Computed values

r2SCAN meta-GGA predicts that the (10-1) facet of Cu4S6Ti3 (P21/m) has a surface energy σ of 0.49 J m⁻². r2SCAN meta-GGA gives Cu2O5Ru (P21) a ρ of 6.01 g/cm3, an energy above the convex hull of competing phases of 65 meV per atom, a cohesive energy of 4.33 eV atom⁻¹ and an electronic DOS g(E_F) of 0.30 per eV per atom. r²SCAN+rVV10 predicts that Hf2O6Te (P-1) has a ΔE_f of -2.90 eV atom⁻¹. r2SCAN meta-GGA gives the (10-12) surface of ScCrS3 (P6322) (remark: may be polar) a surface energy σ of 0.89 J m⁻². r2SCAN meta-GGA gives Pd3Si (P42/n) a magnetization M of 0.00 μB/atom. r2SCAN meta-GGA gives FeMgNiO6Ru (R3) a B_0 of 185 GPa. DFT (PBEsol) gives Co3FeRh4Si4 (Pm) a ΔE_f of -0.62 eV atom⁻¹. r²SCAN+rVV10 gives WSb2F (P-3) a cell volume per atom of 22.2 A^3/atom. r2SCAN meta-GGA predicts that Al2BGaN4 (Pc) has a cell volume per atom of 10.0 A^3/atom. r²SCAN+rVV10 gives AgGeSiTe4 (P4/nmm) a cell volume per atom of 26.1 A^3/atom. r2SCAN meta-GGA gives FeO6RuSr2 (Fm-3m) an energy gain ΔE of the lowest spin order identified, collinear or noncollinear, vs. the candidate's own order of 22.8 meV per magnetic atom, a non-collinear energy gain ΔE at fixed cell and atomic positions of 0.0 meV per magnetic atom, an energy gain of noncollinear order over the lowest collinear state of 0.0 meV per magnetic atom, an E(lowest coplanar or collinear) − E(noncoplanar) of 0.0 meV per magnetic atom, a stabilization energy of the lowest collinear or noncollinear state relative to the ferromagnet of 115 meV per magnetic atom and a magnetisation with non-collinear order allowed of 0.00 T. r2SCAN meta-GGA predicts that CLiMn (P4/nmm) has a ρ of 3.74 g/cm3, an energy above the convex hull of competing phases of 90 meV per atom, a cohesive energy of 4.14 eV atom⁻¹ and an electronic DOS g(E_F) of 0.11 per eV per atom. HSE06 hybrid DFT gives F3P (P63) a calculated band-gap energy of 6.87 eV. PBEsol+DMFT at 600 K with a fixed double counting, paramagnetic gives As2CrVZr2 (Pmc21) (double counting: fixed, bands: pbesol, kelvin: 600) a DMFT bandgap E_g in the PM phase of 0.0 eV, a ratio of the DMFT effective mass to the band mass of 2.34, an electronic specific heat coefficient γ per formula unit from dynamical mean-field theory of 41.7 mJ/(mol K²), a long-time local moment from DMFT of 1.55 Bohr magnetons and an equal-time local moment from DMFT of 2.55 Bohr magnetons. r2SCAN meta-GGA gives Rh3Si (I-4) (remark: the magnetic order is undecided) a magnetization M of 0.14 μB/atom. r²SCAN+rVV10 gives Pb2S (P-3m1) a cell volume per atom of 27.0 A^3/atom. HSE06 hybrid DFT gives K3AlTa4Si2O17 (C2/m) a calculated band-gap energy of 3.99 eV. r²SCAN+rVV10 gives BaFe2GeSe6 (P1) a site magnetic moment (max.) of 3.42 Bohr magnetons, a μ_0M of 0.00 T and an energy advantage of parallel spin alignment over the best alternative arrangement of -339 meV per magnetic atom. r2SCAN meta-GGA predicts that Fe2Ge2Lu (I4/mmm) has a site magnetic moment (max.) of 2.74 Bohr magnetons, a μ_0M of 0.76 T, a Fermi-level spin polarization magnitude of 4 % and an energy advantage of parallel spin alignment over the best alternative arrangement of 38 meV per magnetic atom. r²SCAN+rVV10 gives Br3CoCs (P63/mmc) a cell volume per atom of 30.2 A^3/atom. HSE06 hybrid DFT predicts that IrO6YZr (Pca21) has a ΔE_f of -2.46 eV atom⁻¹. r2SCAN meta-GGA predicts that C2MoSi (P63mc) has a cell volume per atom of 10.3 A^3/atom. a test of r²SCAN's magnetic order (no splitting calculated) gives O4TcTi (P-421m) (remark: not an altermagnet) an average altermagnetic splitting ⟨ΔE⟩ from HSE06 of 0.000 eV. r²SCAN+rVV10 gives BiCoS5Y (P21) a calculated smallest direct band-gap energy E_g,dir of 0.38 eV.